r²SCAN+rVV10 run on HfF4(100), ligand transfer F* + AlH(CH3)2 → H* + AlF(CH3)2, which hands H to a top Hf atom (originally bonded to 6 F), 1.52 nm² cell finished: new H–Hf bond length in the product = 1.82 Å
r²SCAN-D4/SMD//B3LYP-D4 with no outer waters run on the aqueous conversion of [Ge(C3H2O4)(H2O)] (trigonal pyramidal, singlet, ligand bound by 2 carboxyl O) to [Ge(C3H2O4)(H2O)2] (seesaw, singlet, ligand bound by 2 carboxyl O), balanced by liquid water; ligand, in any protonation state: malonate (remark: not checked against measurements) finished: standard-state Gibbs free energy change (25 °C) = 6.6 kJ mol⁻¹
transition-state theory on r²SCAN+rVV10 run on clean GaP(001)-2×4 with mixed dimers, reaction Si2H6(g) → SiH3* + SiH3* (dissociative adsorption; SiH3 goes to the Ga atom and SiH3 to the P atom) at the two atoms of one dimer (bare Ga and bare P), 2.36 nm² cell (remark: this method missed its lab check on barriers; the path's product lies well above the lowest) finished: lg(r/s⁻¹) per vacant site for reaction from the gas phase at 400 °C and 1 Torr = -2.5, lg(r/s⁻¹) per vacant site for reaction from the gas phase at 550 °C and 1 Torr = -1.7, lg(r/s⁻¹) per vacant site for reaction from the gas phase at 700 °C and 1 Torr = -1.0, decadic logarithm of the unimolecular rate constant (s⁻¹) for reaction of the adsorbed complex at 400 °C = 4.7, decadic logarithm of the unimolecular rate constant (s⁻¹) for reaction of the adsorbed complex at 550 °C = 6.0, decadic logarithm of the unimolecular rate constant (s⁻¹) for reaction of the adsorbed complex at 700 °C = 6.9
rev-vdW-DF2 run on reaction Rh(cod)(Cp)* → Rh(cod)* + (Cp)* on Rh(211) precovered with 7.3 CO per nm², 1.78 nm² cell, cod: 1,5-cyclooctadiene finished: Rh-C bond length in the transition state (breaking bond) = 2.31 Å, absolute value of the transition-state imaginary frequency, frozen slab = 61 cm^-1, net charge on the adsorbate at the saddle point (Bader partitioning) = 0.53 e, zero-point energy correction to the forward activation energy = 0.02 eV
PBE0-D3(BJ)//ωB97X-D3(BJ) run on the gas-phase ligand exchange Ti(CH3)Cl3 + Zn(C2H5)2 → Ti(C2H5)Cl3 + Zn(C2H5)(CH3) (remark: not checked against measurements; a lower saddle may exist) finished: ΔH‡ (298 K, singlet path, vs. separated reactants) = 15.5 kJ mol⁻¹
rev-vdW-DF2 run on H2O* decomposition to OH* and H* on the (211) face of iridium carrying 1.6 acetylacetonate groups per square nanometer, 1.82 nm² cell, acac: acetylacetonate (remark: this method missed its lab check on clean surfaces' barriers; the layer has a lower arrangement that the search missed; counts from the reactant's rearranged layer; the top may be too high, as its layer is in a higher form than the reactant's; the search may have missed a lower arrangement of the layer; the clean surface's cell may differ in width) finished: transition-state destabilisation relative to the clean surface, both energies referenced to the gas (positive = less stable) = 0.05 eV
DFT (r2SCAN) run on fcc Ag, Vac(Ag)–In(Ag) pair, in the lowest form on its migration path (remark: a rival form or path lies close; the same calculation in PBEsol missed its lab check) finished: relaxation volume = -1.6 Å^3
BEEF-vdW on rescaled rev-vdW-DF2 geometries run on Pd in place of one Al atom in the top plane of the Al(111) surface (remark: the same calculation in rev-vdW-DF2 missed its lab check on pure metals) finished: E_sub (Pd replacing Al, solid Pd and Al as references) = -1.46 eV, E_seg (vs. equivalent site 4.7 Å deep, negative when this site is preferred) = -0.06 eV
DFT (r2SCAN) run on TiBaO3 in P4mm, tetragonal perovskite structure, in tension along [101], other stresses relaxed (remark: in r2SCAN the structure is unstable, or nearly so, even before it's strained) finished: transverse strain perpendicular to the loading direction and to [010] at 1% tensile strain = 0.1 %, transverse strain perpendicular to the loading direction and to [010] at 1.38% tensile strain = 0.1 %, transverse strain perpendicular to the loading direction and to [010] at 1.75% tensile strain = 0.2 %, transverse strain perpendicular to the loading direction and to [010] at 2.5% tensile strain = 0.4 %, transverse strain perpendicular to the loading direction and to [010] at 5% tensile strain = 1.0 %, transverse strain perpendicular to the loading direction and to [010] at 7.5% tensile strain = 1.7 %
DLPNO-CCSD(T)/CBS//B3LYP-D4 plus ωB97M-V/SMD solvation run on the aqueous cleavage of the B-O bond of [B(OH)3-OSiH3]⁻ (a cluster model of borosilicate glass) by HF, 3 further explicit waters, etchant at 1 mol/L, dissociative path (remark: this method missed its lab check) finished: free energy of activation ΔG_act (25 °C, max. rise from reactants or any prior minimum) = 36.0 kJ mol⁻¹, common logarithm of the transition-state theory (TST) rate per bond per second in 1 molar etchant at 25 °C = 6.5
RPBE//rev-vdW-DF2 run on splitting of surface-bound SiH3N(CH3)2 into surface-bound SiH2N(CH3)2 and H on the Ni/Si-terminated (111) face of NiSi already carrying 2.6 PF3 adsorbates per square nanometer, 1.16 nm² cell (remark: the saddle has no imaginary mode on a rigid slab; the layer rearranges into a higher form than its reference, and a lower one may exist) finished: transition-state level on the energy profile, with the gas-phase reactant as zero = 1.01 eV
RPBE on r²SCAN geometries run on HfN in Fm-3m, Sb(Hf) (remark: not checked against measurements) finished: Sb impurity formation energy, referenced to bulk Sb and bulk Hf = 6.84 eV
r²SCAN+rVV10 run on shorted capacitor of monoclinic (P21/c) HfO2 (001) between RuAl(110) electrodes, 8 cation planes thick, clamped to the polar phase's lattice, twofold axis a along the polar phase's long axis, CsCl-type RuAl strained to fit the film, abrupt single-domain model, planes counted from an interface, mean of both sides (remark: not checked against measurements) finished: mean net Bader charge on the cations of cation layer 1 = 2.44 e, mean net Bader charge on the cations of cation layer 2 = 2.64 e, mean net Bader charge on the cations of cation layer 3 = 2.64 e, mean net Bader charge on the cations of cation layer 4 = 2.64 e
r²SCAN+rVV10//rev-vdW-DF2 run on H2O2* → 2 OH* on O-precovered Mo(110) (10.7 O/nm²), 1.12 nm² cell (remark: the same calculation in rev-vdW-DF2 missed its lab check on clean surfaces' barriers; the layer has a lower arrangement that the search missed; any barrier to entering the layer is left out; no saddle, as the path falls straight to the products; the top lies below the separated reactants or products) finished: highest energy on the proposed pathway, relative to the vapour-phase reactant = -1.04 eV
DFT (r2SCAN) run on interstitial O near the amorphous-SiO2-on-amorphous-InGaZnO4 interface (model 2), 4.0 Å into the amorphous InGaZnO4 from interface 2, bonded to 2 In + 1 Zn at charge +2, bonded to 2 In + 1 Zn at charge -2 (remark: one site in one model; the defect moves or rebonds away from this site; not converged with the cell's size; its depth differs with its charge; the same calculation in HSE06 missed its lab check) finished: effective correlation energy U (negative for negative-U behavior), charge state 0 = 1.20 eV, effective correlation energy U (negative for negative-U behavior), charge state -1 = -0.99 eV
HSE06 on r²SCAN geometries run on amorphous In-Ga oxide (In:Ga = 1:5), O atom (bonded to 2 In and 2 Ga; 3.32 Å from the defect) at an O vacancy holding one H (charge -1; as H on metal; the missing O was bonded to 1 In and 2 Ga; nearest metals Ga at 1.6 Å, In at 1.7 Å, Ga at 2.2 Å, Ga at 3.3 Å and In at 3.4 Å) (remark: such values missed their lab check; a learned potential made the glass; metals trap two of the electrons, and in HSE06 such forms are almost never as stable as charge +1; includes a lasting rearrangement of the glass) finished: nuclear quadrupole coupling constant C_Q of ¹⁷O = 2.65 MHz